{"formula": "ScInN2", "sg": "Pmn21", "case": "superlattice period 2 + 2", "xc": "r2SCAN", "directionally averaged hole effective mass (harmonic mean) [m_e]": 1.082, "Hill-averaged shear modulus GH [GPa]": 49.19, "VRH Young's modulus [GPa]": 132.4, "Poisson's ratio (Voigt–Reuss–Hill average)": 0.346, "longitudinal wave velocity of the polycrystalline aggregate [km/s]": 6.354, "transverse wave speed cT in a polycrystalline solid [km/s]": 3.083}
{"formula": "MnCdSe2", "sg": "P-6m2", "case": "superlattice period 4 + 4", "xc": "r2SCAN", "remark": "not the ground state", "cell volume per atom [Å^3/atom]": 21.9}
{"formula": "LiCuGeSe3", "sg": "P1", "case": "1 + 1 superlattice", "xc": "PET-OMAD-S (machine-learned potential)", "θD from elastic constants [K]": 231.2}
{"formula": "Mo2RhCu5", "sg": "Amm2", "xc": "HSE03", "theoretical band gap [eV]": 0.00}
{"formula": "RbAgC2", "sg": "P42/mmc", "xc": "PBE0-1/3", "theoretical band gap [eV]": 5.08}
{"formula": "NaTaO3", "sg": "R3c", "xc": "r2SCAN", "electron effective mass [m_e]": 0.58}
{"formula": "LaNbVSi2C", "sg": "P4/mmm", "case": "1 + 1 superlattice", "xc": "WC", "remark": "doubtful: it includes the strain energy of another functional's geometry", "E_f [eV/atom]": -0.62}
{"formula": "RuPt4Au", "sg": "Amm2", "xc": "PBEsol+DMFT", "theoretical band gap [eV]": 0.00}